{"formula": "reaction HCOOH* → HCO* + OH* on Ru(0001) precovered with 1.9 (Cp) per nm²", "case": "1.59 nm² cell", "xc": "r²SCAN+rVV10//rev-vdW-DF2", "remark": "the same calculation in rev-vdW-DF2 missed its lab check on clean surfaces' barriers; a reactant or product has no intact minimum; the top lies below the separated reactants or products", "activation barrier from the adsorbed reactant [eV]": -0.05}
{"formula": "elementary step c-(CH(O)CHCHCHCHCH)* → C6H6* + O* over Mo(110)", "xc": "r²SCAN+rVV10//rev-vdW-DF2", "remark": "the same calculation in rev-vdW-DF2 missed its lab check", "activation barrier from the adsorbed reactant [eV]": 0.19}